Simulation summary

Formula	Method	Remark	Result
gas-phase oxidative addition Ru(C2H5)Cp(CO) + HI → RuH(C2H5)CpI(CO)	ωB97X-D3(BJ)	a species has a lower, rearranged form	iodine–hydrogen distance across the broken bond in the product 2.55 angstrom; MBO of the broken I–H bond in the product 0.04; Ru-I distance in the product (new bond) 2.66 angstrom; Mayer bond order (MBO) of the newly formed Ru–I bond in the product 0.90; Ru-H distance in the product (new bond) 1.57 angstrom; Mayer bond order (MBO) of the newly formed Ru–H bond in the product 0.75
gas-phase oxidative addition Rh(C2H4)Cp + HI → RhH(C2H4)CpI	ωB97X-D3(BJ)	-	iodine–hydrogen distance across the broken bond in the product 2.73 angstrom; MBO of the broken I–H bond in the product 0.03; Rh-I distance in the product (new bond) 2.60 angstrom; Mayer bond order (MBO) of the newly formed Rh–I bond in the product 0.88; Rh-H distance in the product (new bond) 1.53 angstrom; Mayer bond order (MBO) of the newly formed Rh–H bond in the product 0.81